{"compound": "Ag(111) on KBr(110) (rock salt structure)", "method": "r2SCAN+rVV10", "remark": "this method failed a lab check: a work of adhesion's change between two substrates", "work of separation [J/m²]": 0.420, "work of adhesion (at most twice the metal's surface energy) [J/m²]": 0.418, "contact angle [degrees]": 131}
{"compound": "Bi4Ge3O12(110) (I-43d) on a LaAlO3(11-20) (R-3c) substrate", "method": "r2SCAN+rVV10", "work of separation [J/m²]": 1.32, "shortest distance across [Å]": 1.84, "interface dipole [eV]": -1.09}
{"compound": "SrSe(100) (Fm-3m) on a La2O2Se(01-11) (P-3m1) substrate", "method": "r2SCAN+rVV10", "work of separation [J/m²]": 0.499, "shortest distance across [Å]": 2.53, "interface dipole [eV]": -0.123}
{"compound": "CaNb2O6(100) (Pbcn) on an AlAs(110) (F-43m) substrate", "method": "r2SCAN+rVV10", "work of separation [J/m²]": 0.621, "shortest distance across [Å]": 1.78, "interface dipole [eV]": -2.52}
{"compound": "Na(110) (Im-3m) on a Cu2SiSe3(010) (Cc) substrate", "method": "r2SCAN+rVV10", "remark": "this method failed a lab check: work of separation", "work of separation [J/m²]": 1.25}
{"compound": "Ni2Ge(001) (Pnma) on a BP(110) (F-43m) substrate", "method": "r2SCAN+rVV10", "remark": "this method failed a lab check: work of separation", "work of separation [J/m²]": 2.83}
{"compound": "I-42d ZnCN2(110) on Fd-3m Ge(110)", "method": "r2SCAN+rVV10", "work of separation [J/m²]": 0.755, "shortest distance across [Å]": 2.00, "interface dipole [eV]": 0.316}
{"compound": "Cr3C2(001) (Pnma) on a Cu(100) (Fm-3m) substrate", "method": "r2SCAN+rVV10", "work of separation [J/m²]": 3.77, "shortest distance across [Å]": 2.26, "contact potential [eV]": 0.0694}